* calcite-type nitrate of soda, at a pressure of 5 GPa: r2SCAN meta-GGA (V − V_0)/V_0 -10.45 %